First-principles data

At the r²SCAN level, Y2TiMnSi2 [P-4m2] shows an interband ε2 averaged over 800–2500 nm of 22.
At the r²SCAN level, VMnSi4 [C2/m] shows an interband ε2 averaged over 800–2500 nm of 14.
According to r²SCAN, ordered Ti2In0.5Ga2.5 [P4/m, #83] has an interband ε2 averaged over 800–2500 nm of 32.
According to r²SCAN+rVV10, PtSnTe4 [P2/m, #10] has an interband ε2 averaged over 800–2500 nm of 29.
According to r²SCAN, Ba2IrCuGa6 [R-3m, #166] has an interband ε2 averaged over 800–2500 nm of 36.
At the r²SCAN level, TiAlGe [P4/nmm, #129] shows an interband ε2 averaged over 800–2500 nm of 16.
According to r²SCAN+rVV10, La5SnSe4 [I4/m, #87] has an interband ε2 averaged over 800–2500 nm of 5.5.
At the r²SCAN level, SrPb [Cmcm, #63] shows an interband ε2 averaged over 800–2500 nm of 6.1.
At the r²SCAN level, Nb2ZnAl3 [P63/mmc, #194] shows an interband ε2 averaged over 800–2500 nm of 32.
At the r²SCAN level, nickel disilicide (NiSi2) [Cmce, #64] shows an interband ε2 averaged over 800–2500 nm of 31.
At the r²SCAN level, Ti2Sb [Pnma, #62] shows an interband ε2 averaged over 800–2500 nm of 34.
At the r²SCAN level, Zr2RhAu3 [P4mm] shows an interband ε2 averaged over 800–2500 nm of 17.
At the r²SCAN level, Sc3NiIr2Sn3 [P-62m, #189] shows an interband ε2 averaged over 800–2500 nm of 23.
According to r²SCAN, BaPd [Cmcm, #63] has an interband ε2 averaged over 800–2500 nm of 23.
According to r²SCAN, Ti3GeN [Cmcm, #63] has an interband ε2 averaged over 800–2500 nm of 33.
At the r²SCAN level, iron trialuminide (FeAl3) [Cmcm, #63] shows an interband ε2 averaged over 800–2500 nm of 22.
At the r²SCAN level, Zr5GaBi3 [P63/mcm, #193] shows an interband ε2 averaged over 800–2500 nm of 43.
According to r²SCAN, DyRhBi [P-62m] has an interband ε2 averaged over 800–2500 nm of 25.
At the r²SCAN level, CrFe [P4/nmm, #129] shows an interband ε2 averaged over 800–2500 nm of 26.
At the r²SCAN level, CaBe2Ge2-type ThNi2P2 shows an interband ε2 averaged over 800–2500 nm of 25.
According to r²SCAN, Y2NiSn3 [Cm, #8] has an interband ε2 averaged over 800–2500 nm of 40.
According to r²SCAN, LuCoGe2 [Cmcm] has an interband ε2 averaged over 800–2500 nm of 22.
At the r²SCAN level, Ca4MgSn3 [I4/mcm, #140] shows an interband ε2 averaged over 800–2500 nm of 8.2.
At the r²SCAN level, Pd14SnTe [P4/mmm, #123] shows an interband ε2 averaged over 800–2500 nm of 51.